Computed values

Hf2ZrTi3C2N4 (Amm2) by DFT-PBEsol (remark: doubtful: it includes the strain energy of another functional's geometry) => mixing enthalpy with respect to I4mm HfZr$_{2}$CN$_{2}$ and I4mm HfTi$_{2}$CN$_{2}$ 38.45 meV atom⁻¹